Computed values

We ran LAK on r2SCAN+rVV10 geometries on 2H-WSe2 (P63/mmc) with Sn on 4.17% of the W sites (6.7×10²⁰ cm⁻³) (bulk layered crystal, periodic array of neutral dopants, at the undoped r2SCAN+rVV10 lattice, site symmetry -6m2, no spin-orbit coupling) (remark: not checked against measurements; another form is close in energy, and other methods may prefer it; one dopant per cell can't show mixed charge states) and found that its host-band free-carrier count per dopant is 0.00.
We ran LAK on r2SCAN geometries on an O atom (bonded to 4 In; 2.95 Å from the defect) at an O vacancy holding two H (charge +2; as one H on metal and a hydroxyl; the missing O was bonded to 1 In, 2 Ga and 1 Zn; nearest metals Ga at 1.7 Å, Zn at 2.0 Å, In at 2.2 Å, Ga at 2.9 Å and In at 3.8 Å) in amorphous indium gallium zinc oxide with an atomic ratio of In:Ga:Zn = 2:1:1 (remark: such values missed their lab check; a learned potential made the glass) and found that its ¹⁷O C_Q is 2.95 MHz.
We ran optB86b-vdW on r2SCAN geometries on the Sn_Al defect in niobium trialuminide (I4/mmm, #139) (lowest-energy inequivalent site) (remark: not checked against measurements) and found that its dissolution energy of Sn with elemental bulk Sn and Al as reference states is 0.85 eV.
When the reaction ScCp3(g) + 9/2 SiH2I2(g) → ScSi(s) + 7/2 SiI2(g) + 15/2 C2H2(g) + 9/2 H2(g) + 2 I(g) is calculated with rev-vdW-DF2 (remark: this method missed its lab check, putting depositions too far uphill), the reaction energy without zero-point or thermal corrections is 25.11 eV, the free energy change of the reaction at 200 °C, 1 bar of each gas is 15.65 eV, the free energy change of the reaction at 300 °C, 1 bar of each gas is 13.88 eV and the free energy change of the reaction at 400 °C, 1 bar of each gas is 12.10 eV.
When the ligand transfer F* + AlH(CH3)2 → H* + AlF(CH3)2, which hands H to a top Si atom (originally bonded to 3 O and 1 F) on amorphous SiO2 film surface carrying 4.1 fluorine atoms per nm² (A = 1.45 nm² per surface cell) is calculated with RPBE//r2SCAN+rVV10 (remark: r2SCAN+rVV10 missed its lab check on barriers; a higher saddle may lie on the way; one patch of a glass that a learned potential made; the surface is metastable, as it has a lower form), the activation energy from the adsorbed state is 0.12 eV, the transition-state energy relative to the separated reactants is 0.18 eV, the barrier for the reverse step, starting from the adsorbed products is 0.60 eV and the overall barrier including desorption (largest rise from any state to a later one) is 0.18 eV.
When P migration by the interstitial mechanism in Ta (Im-3m) (under 1 bar each of PH3 and H2, as if the solution stayed dilute and no compound formed) is calculated with PBEsol + harmonic transition-state theory on rescaled r2SCAN geometries and vibrations (remark: not checked against measurements), the common logarithm of the permeability coefficient in atoms per metre per second at 100 °C is 5.5 and the common logarithm of the permeability coefficient in atoms per metre per second at 400 °C is 13.5.
When the aqueous cleavage of the Si-O bond of SiF3-OSi(OH)3 (a cluster model of SiO2) by water (no further explicit waters, etchant at 1 mol/L, associative path) is calculated with PBE0-D3(BJ)/SMD//B3LYP-D4 (remark: this method missed its lab check; the change with temperature is unreliable), the per-bond log10 TST rate (rate in s⁻¹) in water alone at T = 80 °C is -4.6 and the per-bond log10 TST rate (rate in s⁻¹) in water alone at T = 160 °C is -2.3.
When gaseous furan is calculated with binary-encounter-Bethe (BEB) theory on G0W0 levels//ωB97X-D3(BJ) (remark: not checked against measurements), the position of the maximum in the electron ionisation cross-section is 78 eV.
We ran r2SCAN+rVV10 on the reaction Br* + H* → HBr(g) (recombinative desorption) at the two atoms of one dimer (Ge-Br and Sn-H) on otherwise uncovered germanium (001) surface with 2×1 periodicity (lateral cell area of 2.56 nm²) (remark: not checked against measurements) and found that its reaction energy ΔEr to the isolated products is 1.75 eV, its ΔE_rxn (adsorbed products, before desorption) is 1.38 eV and its product desorption energy is 0.38 eV.
When the Sn_C-V_C complex in diamond (carbon) (q = 0, S = 1, approximate D3d symmetry) is calculated with HSE06 hybrid DFT (remark: such values missed their lab check; not corrected for spin contamination), the electron spin dipole-dipole part of the fine-structure parameter D is 1101 MHz and the magnitude of the transverse zero-field splitting from dipolar spin-spin coupling alone is 0.00 MHz.
We ran r2SCAN meta-GGA on an O atom (bonded to 3 Ga; 3.38 Å from the defect) at an O vacancy (charge +2; the missing O was bonded to 3 Ga; nearest metals Ga at 1.8 Å, Ga at 2.1 Å, Ga at 2.8 Å, In at 3.1 Å and Ga at 3.5 Å) in amorphous In-Ga oxide (In:Ga = 1:2) (remark: such values missed their lab check; a learned potential made the glass) and found that its ¹⁷O C_Q is 6.19 MHz and its quadrupolar asymmetry is 0.37.
When the band of the bend of OH bonded to Ga and In (the lower in wavenumber of 2 such; one mode per cell) at the reacting site before the step O-H* + O-MoO2Cl* → (O)2MoO2* + HCl (earlier: MoO2Cl2 binds at O-H and loses Cl as HCl) on amorphous InGaZnO4 with 6.9 OH per nm² (1.2 nm² cell) is calculated with rev-vdW-DF2 (remark: such values missed their lab check in r2SCAN+rVV10; one small patch, and a learned potential made the glass), the wave number (harmonic) is 667 cm-1.